First-principles data

When trigonal Al₂LuLaO₆ (P3̄m1) (at 6 GPa) is calculated with DFT (r2SCAN), the mean atomic volume is 12 Å3/atom.
When tetragonal Co₂CaGe₂ (I4/mmm) is calculated with MS2, the DOS within ~0.2 eV of E_F is 0.327 states/eV per atom.